First-principles data

## ZrF4(100) in the β phase, ligand transfer F* + HI → I* + HF, which hands I to a top Zr atom (originally bonded to 6 F), 1.54 nm^2 surface supercell
r2SCAN+rVV10 results
length of the new I-Zr bond in the product: 2.70 Å